the reaction Ru(dmpd)2* + O* → Ru(CH3C(CH)CHC(CH2)CH3)(dmpd)* + OH* on Ru(0001), dmpd: 2,4-dimethylpentadienyl by harmonic transition-state theory on rev-vdW-DF2 (remark: this method missed its lab check on barriers; a lower path, on which other bonds change too, may exist) => log10 of the site-normalized forward rate constant in s⁻¹ at unit coverages, 200 °C 2.7, log10 of the site-normalized forward rate constant in s⁻¹ at unit coverages, 300 °C 4.6, log10 of the site-normalized forward rate constant in s⁻¹ at unit coverages, 400 °C 5.9, lg(k<sub>rev</sub>/s⁻¹) at 300 °C, site-normalised, unit coverages -19.7
fragmentation of cyclo[CH(SiI)CHCHCHCH] into cyclopentadienyl and SiI (all species adsorbed) on the Si-terminated (10-11) plane of MoSi<sub>2</sub> in its hexagonal phase by harmonic transition-state theory on RPBE//rev-vdW-DF2 (remark: the surface itself rearranges) => log10 of the rate constant of the forward reaction in s⁻¹ at 200 °C 3.7, log10 of the rate constant of the forward reaction in s⁻¹ at 300 °C 5.4, log10 of the rate constant of the forward reaction in s⁻¹ at 400 °C 6.6, lg(k<sub>rev</sub>/s⁻¹) at 300 °C, site-normalised, unit coverages 5.4
*MoOCl<sub>4</sub> → *MoOCl<sub>3</sub> + *Cl on Mo(110) predosed with oxygen to 10.7 atoms nm⁻², surface cell area 1.12 nm² by harmonic transition-state theory on rev-vdW-DF2 (remark: this method missed its lab check on clean surfaces' barriers; the layer rearranges into a higher form than its reference, and a lower one may exist; a pose with a barely broken bond is lower; an adsorbed state may be short-lived; it may split as it lands; the layer has a lower arrangement that the search missed; the barrier may be far too high, as the path may not begin at the reactant's lowest pose; a lower path, on which other bonds change too, may exist; may be too fast, as any rise to the separated fragments isn't counted) => log10 of the rate constant of the forward reaction in s⁻¹ at 200 °C 7.2, log10 of the rate constant of the forward reaction in s⁻¹ at 300 °C 8.1, log10 of the rate constant of the forward reaction in s⁻¹ at 400 °C 8.7
CHOH* → CH* + OH* on Ru/Si-terminated RuSi(110) with the CsCl structure by harmonic transition-state theory on rev-vdW-DF2 (remark: this method missed its lab check on barriers) => log10 of the rate constant of the forward reaction in s⁻¹ at 200 °C 4.6, log10 of the rate constant of the forward reaction in s⁻¹ at 300 °C 6.0, log10 of the rate constant of the forward reaction in s⁻¹ at 400 °C 6.9, lg(k<sub>rev</sub>/s⁻¹) at 300 °C, site-normalised, unit coverages 1.1
surface reaction Si<sub>3</sub>H<sub>8</sub>* + Br* → SiH<sub>3</sub>SiH<sub>2</sub>SiH<sub>2</sub>* + HBr* on the Si-terminated (112) surface of tetragonal WSi<sub>2</sub> by harmonic transition-state theory on rev-vdW-DF2 (remark: this method missed its lab check on barriers) => log10 of the site-normalized forward rate constant in s⁻¹ at unit coverages, 200 °C -0.9, log10 of the site-normalized forward rate constant in s⁻¹ at unit coverages, 300 °C 1.3, log10 of the site-normalized forward rate constant in s⁻¹ at unit coverages, 400 °C 2.9, lg(k<sub>rev</sub>/s⁻¹) at 300 °C, site-normalised, unit coverages 6.6
the reaction cyclo[CH(O)CH2CH2CHCHCH2CH2CH]* → cod* + O* on Ir(211), cod: 1,5-cyclooctadiene by harmonic transition-state theory on optB88-vdW//rev-vdW-DF2 (remark: the same calculation in rev-vdW-DF2 missed its lab check on barriers) => log10 of the rate constant of the forward reaction in s⁻¹ at 200 °C 3.8, log10 of the rate constant of the forward reaction in s⁻¹ at 300 °C 5.6, log10 of the rate constant of the forward reaction in s⁻¹ at 400 °C 6.8, lg(k<sub>rev</sub>/s⁻¹) at 300 °C, site-normalised, unit coverages -3.5
CNCO(ads) → CN(ads) + CO(ads) on Co(0001) by harmonic transition-state theory on RPBE//rev-vdW-DF2 => log10 of the rate constant of the forward reaction in s⁻¹ at 200 °C 4.1, log10 of the rate constant of the forward reaction in s⁻¹ at 300 °C 5.6, log10 of the rate constant of the forward reaction in s⁻¹ at 400 °C 6.6, lg(k<sub>rev</sub>/s⁻¹) at 300 °C, site-normalised, unit coverages -0.7
the reaction COH* → OH* + C* on Rh(211) by harmonic transition-state theory on RPBE//rev-vdW-DF2 => log10 of the rate constant of the forward reaction in s⁻¹ at 200 °C 0.8, log10 of the rate constant of the forward reaction in s⁻¹ at 300 °C 2.8, log10 of the rate constant of the forward reaction in s⁻¹ at 400 °C 4.3, lg(k<sub>rev</sub>/s⁻¹) at 300 °C, site-normalised, unit coverages 0.0
CO<sub>2</sub>* → CO* + O* on Co/Si-terminated CoSi<sub>2</sub>(110) by harmonic transition-state theory on RPBE//rev-vdW-DF2 (remark: the reactant is unbound in this method, so this means little) => log10 of the rate constant of the forward reaction in s⁻¹ at 200 °C 12.1, log10 of the rate constant of the forward reaction in s⁻¹ at 300 °C 12.4, log10 of the rate constant of the forward reaction in s⁻¹ at 400 °C 12.7
AlH<sub>2</sub>I* → AlH<sub>2</sub>* + I* on Al/Ir-terminated IrAl(110) by harmonic transition-state theory on optB88-vdW//rev-vdW-DF2 (remark: the same calculation in rev-vdW-DF2 missed its lab check on barriers; a bond is so stretched that an adsorbate may be little more than its pieces; the barrier may be far too high, as the path may not begin at the reactant's lowest pose; the saddle is mainly another motion than the bond's breaking) => log10 of the rate constant of the forward reaction in s⁻¹ at 200 °C 6.3, log10 of the rate constant of the forward reaction in s⁻¹ at 300 °C 7.4, log10 of the rate constant of the forward reaction in s⁻¹ at 400 °C 8.1, lg(k<sub>rev</sub>/s⁻¹) at 300 °C, site-normalised, unit coverages 7.3
the reaction SiI2CH2CHCH2* → SiICH2CHCH2* + I* on Si-terminated MnP-type RhSi(011) (axes b < a < c) by harmonic transition-state theory on rev-vdW-DF2 (remark: this method missed its lab check on barriers; no saddle, as the path falls straight to the products) => log10 of the rate constant of the forward reaction in s⁻¹ at 200 °C 11.4, log10 of the rate constant of the forward reaction in s⁻¹ at 300 °C 11.7, log10 of the rate constant of the forward reaction in s⁻¹ at 400 °C 11.9, lg(k<sub>rev</sub>/s⁻¹) at 300 °C, site-normalised, unit coverages 8.3
SiH<sub>3</sub>SiH dissociation into SiH<sub>3</sub> and SiH on the Si-terminated (011) surface of IrSi (lattice axes b < a < c) by harmonic transition-state theory on r2SCAN+rVV10//rev-vdW-DF2 (remark: the same calculation in rev-vdW-DF2 missed its lab check on barriers) => log10 of the rate constant of the forward reaction in s⁻¹ at 200 °C 6.8, log10 of the rate constant of the forward reaction in s⁻¹ at 300 °C 7.8, log10 of the rate constant of the forward reaction in s⁻¹ at 400 °C 8.5, lg(k<sub>rev</sub>/s⁻¹) at 300 °C, site-normalised, unit coverages -0.9
the reaction CH3CH(CH3)NC(CH3)(O)NCH(CH3)CH3* → iPr-amd* + O* on Cu(111), iPr-amd: N,N'-diisopropylacetamidinate by harmonic transition-state theory on RPBE//rev-vdW-DF2 => log10 of the rate constant of the forward reaction in s⁻¹ at 200 °C 11.2, log10 of the rate constant of the forward reaction in s⁻¹ at 300 °C 11.4, log10 of the rate constant of the forward reaction in s⁻¹ at 400 °C 11.6, lg(k<sub>rev</sub>/s⁻¹) at 300 °C, site-normalised, unit coverages -3.4
splitting of chemisorbed Al(CH<sub>3</sub>)<sub>2</sub>Cl<sub>2</sub> into adsorbed Al(CH<sub>3</sub>)<sub>2</sub>Cl and a chlorine adatom on Al-terminated Al<sub>3</sub>Ti(110) by harmonic transition-state theory on rev-vdW-DF2 (remark: this method missed its lab check on barriers; the saddle is mainly another motion than the bond's breaking) => log10 of the rate constant of the forward reaction in s⁻¹ at 200 °C 7.6, log10 of the rate constant of the forward reaction in s⁻¹ at 300 °C 8.5, log10 of the rate constant of the forward reaction in s⁻¹ at 400 °C 9.1
the reaction COOH* → CO2* + H* on Si-terminated TaSi2(10-12) by harmonic transition-state theory on rev-vdW-DF2 (remark: this method missed its lab check on barriers) => log10 of the rate constant of the forward reaction in s⁻¹ at 200 °C 7.0, log10 of the rate constant of the forward reaction in s⁻¹ at 300 °C 8.1, log10 of the rate constant of the forward reaction in s⁻¹ at 400 °C 8.8
reaction cyclo[CH(SiCl)CHCHCHCH]* → (Cp)* + SiCl* on Si/Ti-terminated C54-TiSi2(131) (axes a < b < c) by harmonic transition-state theory on optB88-vdW//rev-vdW-DF2 (remark: the same calculation in rev-vdW-DF2 missed its lab check on barriers; an earlier saddle may be higher) => log10 of the rate constant of the forward reaction in s⁻¹ at 200 °C 11.8, log10 of the rate constant of the forward reaction in s⁻¹ at 300 °C 12.1, log10 of the rate constant of the forward reaction in s⁻¹ at 400 °C 12.3, lg(k<sub>rev</sub>/s⁻¹) at 300 °C, site-normalised, unit coverages 2.6
reaction Al(CH3)(Cp)* → Al(CH3)* + (Cp)* on Al/Sc-terminated Al3Sc(111) by harmonic transition-state theory on RPBE//rev-vdW-DF2 => log10 of the rate constant of the forward reaction in s⁻¹ at 200 °C 12.5, log10 of the rate constant of the forward reaction in s⁻¹ at 300 °C 12.6, log10 of the rate constant of the forward reaction in s⁻¹ at 400 °C 12.7, lg(k<sub>rev</sub>/s⁻¹) at 300 °C, site-normalised, unit coverages 4.4
CH<sub>3</sub>N(CH<sub>3</sub>)CH<sub>2</sub>C* → CH<sub>3</sub>N(CH<sub>3</sub>)CHC* + H* on Al/Ni-terminated NiAl(110) by harmonic transition-state theory on RPBE//rev-vdW-DF2 => log10 of the rate constant of the forward reaction in s⁻¹ at 200 °C 4.2, log10 of the rate constant of the forward reaction in s⁻¹ at 300 °C 5.8, log10 of the rate constant of the forward reaction in s⁻¹ at 400 °C 6.9, lg(k<sub>rev</sub>/s⁻¹) at 300 °C, site-normalised, unit coverages 6.2
dissociation of adsorbed CH2CNC into adsorbed CH2C and CN on the Al-terminated RuAl(100) surface by harmonic transition-state theory on optB88-vdW//rev-vdW-DF2 (remark: the same calculation in rev-vdW-DF2 missed its lab check on barriers) => log10 of the rate constant of the forward reaction in s⁻¹ at 200 °C -0.7, log10 of the rate constant of the forward reaction in s⁻¹ at 300 °C 1.4, log10 of the rate constant of the forward reaction in s⁻¹ at 400 °C 3.0, lg(k<sub>rev</sub>/s⁻¹) at 300 °C, site-normalised, unit coverages -1.5
Al(CH3)Cl2* dissociation into AlCl2* and CH3* on the Al/Co-terminated CoAl(110) surface by harmonic transition-state theory on r2SCAN+rVV10//rev-vdW-DF2 (remark: the same calculation in rev-vdW-DF2 missed its lab check on barriers; the slab's lower magnetic state isn't used) => log10 of the rate constant of the forward reaction in s⁻¹ at 200 °C 9.0, log10 of the rate constant of the forward reaction in s⁻¹ at 300 °C 9.5, log10 of the rate constant of the forward reaction in s⁻¹ at 400 °C 9.9, lg(k<sub>rev</sub>/s⁻¹) at 300 °C, site-normalised, unit coverages 4.3, log10 of the reaction probability per incident gas molecule at 300 °C 0.0
the reaction Ti(CH3CH(CH3)O)(NH2)* + H* → Ti(NH2)* + CH3CH(CH3)OH* on N/Ti-terminated TiN(100) by harmonic transition-state theory on RPBE//rev-vdW-DF2 => log10 of the site-normalized forward rate constant in s⁻¹ at unit coverages, 200 °C -11.2, log10 of the site-normalized forward rate constant in s⁻¹ at unit coverages, 300 °C -6.9, log10 of the site-normalized forward rate constant in s⁻¹ at unit coverages, 400 °C -3.9, lg(k<sub>rev</sub>/s⁻¹) at 300 °C, site-normalised, unit coverages 10.2
splitting of chemisorbed SiBrCl<sub>3</sub> into adsorbed SiCl<sub>3</sub> and a bromine adatom on Si-terminated Mo<sub>3</sub>Si(110) by harmonic transition-state theory on RPBE//rev-vdW-DF2 (remark: an adsorbed state has a lower form, perhaps behind a barrier; DFT didn't follow the whole path; the reactant is unbound in this method, so this means little) => log10 of the rate constant of the forward reaction in s⁻¹ at 200 °C 7.8, log10 of the rate constant of the forward reaction in s⁻¹ at 300 °C 8.6, log10 of the rate constant of the forward reaction in s⁻¹ at 400 °C 9.1
the reaction Ta(CH3CH(CH2)CH3)Cl4* → TaCl4* + CH3CH(CH2)CH3* on Al-terminated Al3Ta(110) by harmonic transition-state theory on RPBE//rev-vdW-DF2 => log10 of the rate constant of the forward reaction in s⁻¹ at 200 °C 5.5, log10 of the rate constant of the forward reaction in s⁻¹ at 300 °C 6.8, log10 of the rate constant of the forward reaction in s⁻¹ at 400 °C 7.7
bond cleavage in MoO(NH)Cl* yielding MoO(NH)* and Cl* on the Mo/N-terminated (001) facet of β-phase Mo<sub>2</sub>N by harmonic transition-state theory on r2SCAN+rVV10//rev-vdW-DF2 (remark: the same calculation in rev-vdW-DF2 missed its lab check on barriers; the program warned about an electronic state) => log10 of the rate constant of the forward reaction in s⁻¹ at 200 °C 10.1, log10 of the rate constant of the forward reaction in s⁻¹ at 300 °C 10.6, log10 of the rate constant of the forward reaction in s⁻¹ at 400 °C 10.9, lg(k<sub>rev</sub>/s⁻¹) at 300 °C, site-normalised, unit coverages 5.9